DFT results

compound  system  method  remark  initial-state Ga 1s binding-energy shift (relative to its element's mean in the defect-free film) [eV]  initial-state Ga 1s binding-energy shift (relative to the same atom without the defect) [eV]
amorphous InGaZnO4  Ga atom (neighbours O at 1.88, 1.90, 1.96 and 2.00 Å; H at 1.68 Å; nearest metal In at 2.95 Å; 1.68 Å from the defect) at an O vacancy holding two H (charge +2; as one H on metal and a hydroxyl; the missing O was bonded to 2 In, 1 Ga and 1 Zn; nearest metals Ga at 2.0 Å, In at 2.2 Å, Zn at 2.5 Å, In at 2.5 Å and Zn at 3.2 Å)  r2SCAN  not checked against measurements; a learned potential made the glass; without the cell's charged background, about 0.2 eV higher per unit of positive charge; with the core hole its sign may differ  0.33  0.31